DFT results

1. amorphous SiO2 with 4.1 OH groups/nm², Si atom (in C5H15N2Si; bonded to 2 N and C, and to O of the surface) of the adsorbed product of the step O-H* + SiMe2(NMe2)2 → O-SiMe(NMe2)2* + CH4, adsorption density 0.69 nm⁻²: PBEsol ΔSCF on r2SCAN+rVV10 geometries (remark: its lab check passed, but had no case like this; one small patch, and a learned potential made the glass; the surface is metastable, as it has a lower form; the product may have lower forms) BE(Si 2p3/2) relative to E_vac of the surface prior to adsorption (single-line experimental calibration) 106.92 eV, Si 2p3/2 binding energy shift relative to the substrate peak -1.67 eV
2. NH2/H-terminated Si(100)-(2×1) (one of each per dimer, all NH2 on the same side of the dimer row), surface Si atom (bonded to N and 3 Si; 1.7 Å below the surface's top heavy atom; one of 4 alike): PBEsol ΔSCF on r2SCAN+rVV10 geometries Si 2p3/2 core-electron binding energy (CEBE) relative to vacuum after calibration to a single measured line 104.00 eV, Si 2p3/2 binding energy shift relative to the substrate peak 0.62 eV
3. clean (010)-oriented NiSi surface (Pnma convention, b shorter than a and c), surface Si atom (bonded to H, 4 Ni and Si; 0.2 Å above the adsorbate-free surface's top heavy atom) beside adsorbed atomic H, adsorption density 0.89 nm⁻²: RPBE ΔSCF on r2SCAN+rVV10 geometries (remark: its lab check passed, but had no case like this; the thin slab distorts; the surface is metastable, as it has a lower form) Si 2p3/2 BE (vs. E_F, one-point calibration to experiment) 99.25 eV, Si 2p3/2 binding energy shift relative to the substrate peak -0.43 eV
4. NH2- and NH-covered beta-phase Si3N4(0001) (6.0 and 6.0 per nm², respectively), Si atom (in Cl2Si; bonded to 2 Cl, and to N of the surface) of the adsorbed product of the step N-SiCl3* + H → N-SiCl2* + HCl (earlier: SiCl4 binds at N-H and loses Cl as HCl), adsorption density 0.67 nm⁻²: HSE06 ΔSCF on r2SCAN+rVV10 geometries (remark: its lab check passed, but had no case like this; the product may have lower forms; less sure, as electrons probably drifted into a level that the hole pulls down) BE(Si 2p3/2) relative to E_vac of the surface prior to adsorption (single-line experimental calibration) 106.53 eV, Si 2p3/2 binding energy shift relative to the substrate peak 1.86 eV
5. bare CoSi2(111), ending in a Si-Co-Si trilayer, surface Si atom (bonded to 3 Co and Si, and to N of the adsorbate; 1.4 Å below the adsorbate-free surface's top heavy atom) beside adsorbed atomic N, coverage 0.91 per nm²: r2SCAN ΔSCF on r2SCAN+rVV10 geometries (remark: its lab check passed, but had no case like this; a bond of the surface opens) Si 2p3/2 BE (vs. E_F, one-point calibration to experiment) 99.74 eV, Si 2p3/2 binding energy shift relative to the substrate peak 0.35 eV, Si 2p3/2 initial-state shift vs. the substrate line 0.22 eV, screening component of the substrate-referenced silicon 2p3/2 binding-energy shift 0.13 eV
6. bare α-Al2O3(0001), Si atom (bonded to 3 O of the surface) of reacted SiH2 (split into Si (on O) and 2 × H (on Al)), coverage 0.73 per nm²: PBEsol ΔSCF on r2SCAN+rVV10 geometries (remark: its lab check passed, but had no case like this; other products may be lower) BE(Si 2p3/2) relative to E_vac of the surface prior to adsorption (single-line experimental calibration) 106.36 eV